Calculations on substitutional defect O_S in an unsupported 1T-PtS2 sheet one monolayer thick with HSE06 hybrid DFT yield a stable defect charge q (EF = midgap) of 0.00 e and a one and only stable charge state of 0.00 e.

With HSE06 hybrid DFT, we obtain for S on N's site in free-standing monolayer h-BN a stable defect charge q (EF = midgap) of 1 e, a q_max (stable charge states) of 1 e and a minimum stable defect charge q_min of -1 e.

With rev-vdW-DF2, we obtain for a vacancy of S in free-standing monolayer MoSSe (Janus 2H) a stable defect charge q (EF = midgap) of 0.00 e.

Calculations on the Te adatom defect in free-standing monolayer GaTe with r²SCAN+rVV10 yield a stable defect charge q (EF = midgap) of 0.00 e.